Computed values

Formula  Symmetry  System  Method  Remark  γ_surf [J/m^2]
Ni1 Ru1 Y2  #123  (110) slab, 11.9 Å thick film  DFT-LDA  doubtful: it includes the strain energy of another functional's geometry  1.63
Co1 Cr3  #63  (001) slab, 8.0 Å thick film  BEEF-vdW  doubtful: it includes the strain energy of another functional's geometry  2.96
In5Te2Se2S  R3m  (11-20) surface, 8.3 Å film  optB88-vdW  doubtful: it includes the strain energy of another functional's geometry  0.30
B1 Co2 Ge1 Y1  #107  (100) slab, 7.4 Å thick film  r²SCAN+rVV10  -  2.39